First-principles data

Crystal & Space group & Case & Method & Remark & Result & observed \\
\hline
orthorhombic PdNi2AgSn2 & No. 65 & +1.6% biaxial strain in the (100) plane & HSE06 & without LO-TO splitting & highest Γ-point phonon frequency 231 cm^-1 & - \\
monoclinic CsRbCdZn2O4 & No. 8 & - & LDA & doubtful: it includes the strain energy of another functional's geometry & E_form -1.49 eV per atom & - \\
CGe2Si7 & R3m & - & PET-OMat-S (machine-learned potential) & - & E_form 0.24 eV per atom & - \\
cubic Zr4C3N & No. 221 & on the lattice of Ti4C3N & rev-vdW-DF2 & - & density of states within about 0.2 eV of the Fermi energy 0.173 states/eV per atom & - \\
hexagonal BaAgBi & No. 187 & - & HSE06 & - & density of states within about 0.2 eV of the Fermi energy 0.018 states/eV per atom & - \\
M'-type GdTaO4 & - & +1.5% shear strain between [010] and [100] & PET-OMat-S (machine-learned potential) & without LO-TO splitting & highest Γ-point phonon frequency 780 cm^-1 & - \\
monoclinic La3Y2LuSb3P3 & No. 8 & - & PBEsol & - & density of states within about 0.4 eV of the Fermi energy 0.228 states/eV per atom; Hill-averaged shear modulus GH 39.48 GPa; Young's modulus E in the Hill approximation 100.1 GPa; Poisson's ratio (Voigt–Reuss–Hill average) 0.267; polycrystalline longitudinal sound velocity 4.456 km s⁻¹; polycrystalline transverse sound velocity 2.511 km s⁻¹ & - \\
orthorhombic Ga3AlPBi3 & No. 38 & - & rSCAN & doubtful: it includes the strain energy of another functional's geometry & E_form -0.03 eV per atom & - \\
monoclinic Mg4Zn2S4TeSe & No. 8 & +3% shear strain between [001] and [010] & TASK & - & calculated minimum vertical band gap 4.490 eV & - \\
tetragonal ordered In0.2Ga0.8As & No. 119 & - & HSE06 & - & calculated minimum vertical band gap 1.081 eV & In0.2Ga0.8As (alloy, F-43m): band gap 1.13 eV (film, 300 K, direct, epitaxial single crystal on (100) GaAs, n = 1e17 to 1e18 cm-3, electroreflectance) \\
hexagonal YTlSSe & No. 187 & -2.4% uniaxial strain along [0001] & LC-ωPBE & - & volume 27.0 A^3/atom & - \\
RbCdIrBr4Cl2 & C2 & - & PBEsol & - & E_form -0.99 eV per atom & - \\
trigonal B2Al4P3As3 & No. 156 & - & PBEsol & doubtful: the gap is so narrow that the bands may be inverted & hole conductivity effective mass (directional harmonic mean) 0.330 m_e & - \\
orthorhombic ScZr2N3 & No. 71 & - & r²SCAN & - & ρ 6.312 g cm⁻³; mean nearest-neighbour (NN) spacing 2.265 Å; unit-cell parameter a 3.218 Å; b lattice parameter 4.552 Å; cell length c 9.676 Å; average of the 6 shortest interatomic distances from the Zr site 2.282 Å & - \\
orthorhombic ordered Sn0.1Si0.5Ge0.4 & No. 44 & - & PBEsol & - & E_form 0.06 eV per atom & - \\
cubic RbLiSeO4 & No. 216 & on the lattice of CsLiSeO4 & DSH & - & calculated energy band gap 9.12 eV & - \\
ZrAuAg4 & P6/mmm & on the lattice of ZrAuZn4 & r²SCAN & - & mean nearest-neighbour (NN) spacing 2.619 Å; average of the 3 shortest interatomic distances from the Ag site 2.479 Å & - \\
TaZr2C3 & P4/nmm & - & r²SCAN & - & resistivity ρ at 300 K 44.4 μΩ·cm & - \\
monoclinic CaMgTl2I6 & No. 6 & - & LDA & - & enthalpy of mixing ΔH_mix from the P21/m end members CaTlI3 and MgTlI3 5.241 meV/atom; hole conductivity effective mass (directional harmonic mean) 0.514 m_e & - \\
trigonal Ga2AlBSb4 & No. 156 & +2% biaxial strain in the (0001) plane, other dimensions held & r²SCAN & - & lowest ω_opt(Γ) (< 0 if imaginary) 41.38 cm^-1 & - \\
orthorhombic ordered Nb3Mo0.5W1.5 & No. 38 & - & HISS & - & density of states within about 0.2 eV of the Fermi energy 0.681 states/eV per atom & - \\
monoclinic Cu2NiSiS3Te & No. 8 & - & PET-OMat-S (machine-learned potential) & - & volume 19.0 A^3/atom & - \\
tetragonal TiSi4C5 & No. 82 & - & WC & - & volume 10.9 A^3/atom & - \\
orthorhombic InGaS2Se & No. 36 & -0.75% uniaxial strain along [010] & SevenNet-0+D3(BJ) (machine-learned potential) & - & energy difference ΔE with respect to the unstrained lattice 0.126 meV/atom; longitudinal stress in uniaxial tension (+) or compression (−) -0.231 GPa & - \\